Calculated properties

Task: estimate the r2SCAN meta-GGA result for a Zn atom (neighbours O at 1.91, 1.96 and 2.07 Å; H at 1.59 Å; nearest metal Zn at 2.85 Å; 1.59 Å from the defect) at an O vacancy holding one H (charge -1; as H on metal; the missing O was bonded to 1 Ga and 2 Zn; nearest metals Zn at 1.6 Å, Ga at 1.7 Å, Zn at 2.1 Å, Zn at 2.8 Å and Zn at 3.7 Å) in low-density a-InGaZnO$_{4}$ (ρ = 5.24 g/cm³) (remark: such values missed their lab check; a learned potential made the glass; it may ionize in a larger cell; metals trap two of the electrons, and in HSE06 such forms are almost never as stable as charge +1).
Answer: C_Q (e²qQ/h) of ⁶⁷Zn 21.2 MHz and EFG tensor asymmetry 0.09